Calculated properties

L10 PdAu
functional: DFT-LDA
alloy formation energy referenced to the Fm3̄m phases of palladium and gold: -59.61 meV per atom